Calculated properties

| crystal | symmetry | system | functional | remark | result | expt. |
|---|---|---|---|---|---|---|
| monoclinic ordered HgSnAs0.5Sb1.5 | C2, no. 5 | - | PET-OMAD-S (machine-learned potential) | - | lowest optical phonon at the zone centre (negative if imaginary) 22.57 cm⁻¹ | - |
| tetragonal zirconium(IV) selenide | P4/nmm, no. 129 | on the lattice of PuSe2 | hybrid DFT (HSE06) | - | computed band gap 0.00 eV | unstrained ZrSe2 (1T, P-3m1): band gap = 1.1 eV |
| Ru2CuAl6 | Immm | - | MACE-MPA-0 (machine-learned potential) | without LO-TO splitting | top optical phonon 339 cm⁻¹ | - |
| tetragonal VAgCd2 | P4/mmm, no. 123 | - | DFT-LDA | - | energy of formation 0.24 eV per atom | - |
| rhombohedral Rh4Ir | R-3m, no. 166 | - | BEEF-vdW | - | density of states within about 0.2 eV of the Fermi level 1.239 states/eV per atom | - |
| orthorhombic BaRu2Ge2 | Fddd, no. 70 | at 4.5 GPa | BEEF-vdW | - | density of states within about 0.2 eV of the Fermi level 0.282 states/eV per atom | - |
| orthorhombic carbon monoxide | Pnma, no. 62 | - | HSE06+D3 | - | computed smallest direct gap 7.751 eV | - |
| cubic UPd4Sn | F-43m, no. 216 | - | hybrid DFT (HSE06) | doubtful | energy of formation -0.61 eV per atom | - |
| tetragonal NbMoW2Ru4Co8 | I4mm, no. 107 | at 2.5 GPa | v2-sregTM | - | density of states within about 0.4 eV of the Fermi level 0.811 states/eV per atom | - |
| NaCrSe2 | P-3m1 | at 4.5 GPa | optPBE-vdW | - | largest spin moment on one atom 2.950 μB; magnetocrystalline anisotropy (positive for an easy axis) 0.005 meV/atom; magnetocrystalline anisotropy per volume (positive for an easy axis) 0.043 MJ/m³; orbital moment of the most magnetic element 0.005 μB | NaCrSe2 (R-3m) at ambient pressure: ordered moment = 2.3 μB (for Cr, neutron diffraction) |
| orthorhombic discandium trisulfide | Fddd, no. 70 | at 1 GPa | r2SCAN+D3(BJ) | - | volume 20.6 Å³ per atom | - |
| NaIn3As2Se2 | P-4m2 | - | DFT (PBEsol) | - | energy of formation -0.47 eV per atom | - |
| orthorhombic Fe2PtNi9 | Cmmm, no. 65 | +1.5% uniaxial strain along [001] | DFT (PBEsol) | - | volume 11.0 Å³ per atom | - |
| cubic ZrFePt4 | F-43m, no. 216 | - | PBEsol+DMFT | - | largest lasting moment of a d shell in the paramagnet 2.901 μB; largest instantaneous moment of a d shell 2.963 μB | - |
| tetragonal ordered GaP0.875Sb0.125 | I-42m, no. 121 | -0.8% biaxial strain in the (001) plane | GFN1-xTB (tight binding) | - | volume 23.0 Å³ per atom | - |
| hexagonal Zr2FeZn3 | P63/mmc, no. 194 | - | optB86b-vdW | - | net moment 0.14 μB per atom | - |
| monoclinic Ge3Si4C3 | Cm, no. 8 | at 8 GPa | GFN1-xTB (tight binding) | doubtful: it relaxed to a cell whose proportions differ from the given one's by over 8% | density of states within about 0.2 eV of the Fermi level 0.070 states/eV per atom | - |
| molybdenum(IV) telluride | - | free-standing 2D crystal | AM05 | - | work function 4.39 eV | - |
| monoclinic TiTa3C2 | C2/m, no. 12 | - | PET-MAD-S 1.6 (machine-learned potential) | - | energy of formation -0.76 eV per atom | - |
| β-Li3TaO4 | C2/c | +1% uniaxial strain along [001] | MACE-MPA-0 (machine-learned potential) | - | energy relative to the unstrained cell 0.457 meV/atom; uniaxial stress, positive in tension 1.473 GPa | - |
| trigonal Ga3In3As4Sb2 | P3m1, no. 156 | - | PET-OMAD-S (machine-learned potential) | - | lowest optical phonon at the zone centre (negative if imaginary) 15.65 cm⁻¹ | - |
| cubic Ag3TlZrS4 | P-43m, no. 215 | -0.5% biaxial strain in the (001) plane | DD-PBE0 | - | computed smallest direct gap 3.659 eV | - |
| B2 MnPd | - | +1.2% biaxial strain in the (001) plane | PBEsol+SOC | not the ground state | net moment 2.20 μB per atom | - |
| orthorhombic ordered In0.25Al0.75P | Amm2, no. 38 | - | PBEsol+D3 | - | hole mass (harmonic mean over directions) 0.295 m_e | - |
| monoclinic MgZr2N | C2/m, no. 12 | - | MS0 | doubtful | energy of formation -0.93 eV per atom | - |
| monoclinic Sr2Zr3O8 | C2/m, no. 12 | - | DFT (PBEsol) | - | lowest optical phonon at the zone centre (negative if imaginary) 104.6 cm⁻¹; mean electronic relative permittivity 3.959; long-wavelength refractive index (mean over directions) 1.990 | - |
| trigonal Ti2MnF9 | P-3m1, no. 164 | - | WC | doubtful: it includes the strain energy of another functional's geometry | energy of formation -3.08 eV per atom | - |
| Fe7Pt | Pmmm | on the lattice of Fe7Ni | DFT (PBEsol) | - | longitudinal speed of sound in a polycrystal 5.935 km/s; transverse speed of sound in a polycrystal 3.017 km/s; elastic Debye temperature 453.0 K | - |
| trigonal barium titanium selenide | P3m1, no. 156 | - | LAK | - | energy of formation -1.29 eV per atom | - |
| monoclinic Y3Co2Sn3 | C2/m, no. 12 | - | DFT (r2SCAN) | - | shortest distance from Sn to its first shell of neighbours 2.506 Å; longest distance from Sn to its first shell of neighbours 3.497 Å | - |
| ReFeRhGe | F-43m | - | PBEsol+DMFT | - | largest lasting moment of a d shell in the paramagnet 1.871 μB; largest instantaneous moment of a d shell 2.269 μB | - |
| orthorhombic ZrNb3Si2 | Fmm2, no. 42 | - | SCAN | - | density of states within about 0.2 eV of the Fermi level 0.632 states/eV per atom | - |